Computed values

When NaMgHgF5 (space group C2/c, no. 15) is calculated with HSE, the theoretical energy gap is 4.5 eV.

We ran r2SCAN+U on Fe2MoO4 (space group C2/m, no. 12) and found that its electron effective mass at 8° from [10−1] is 5.6 m_0, its electron mass parallel to the b-axis is 7.4 m_0 and its electron effective mass at 28° from [101] is 12 m_0.

When C12H10Cl2N2S2 (space group Cc, no. 9) is calculated with r2SCAN+rVV10, the E_hull is 269 meV per atom, the E_coh is 4.85 eV/atom and the calculated density is 1.66 g/cm3.

We ran r2SCAN+U on CaCrP2O7 (space group P21/c, no. 14) and found that its energy offset ΔE to the next same-spin valence band is 0.00 eV.